When Sn0.68Zn0.32O1.68 glass is calculated with r²SCAN+rVV10 (remark: a learned potential made the glass), the harmonic heat capacity (100 K) is 0.172 J/(g K), the harmonic heat capacity (150 K) is 0.254 J/(g K), the harmonic heat capacity (200 K) is 0.317 J/(g K), the harmonic heat capacity (250 K) is 0.364 J/(g K), the harmonic heat capacity (300 K) is 0.398 J/(g K) and the harmonic heat capacity (400 K) is 0.442 J/(g K).
We ran r²SCAN on Al0.53Si0.47O1.2N0.36 glass (remark: a learned potential made the glass) and found that its theoretical gap with tail states is 3.543 eV.